DFT results

compound, space group, system, method, remark, result
ordered AlAs0.4Sb0.6 (11-20) surface, R3m, 6.3-Å-thick slab, hybrid DFT (HSE06), -, surface energy 0.67 J m⁻²
Au2PdSn, I-4m2, "Cd on the Pd site (Cd_Pd), 1 of 8 replaced", DFT (r2SCAN), doubtful, DOS near EF (about ±0.4 eV) 0.386 states/eV per atom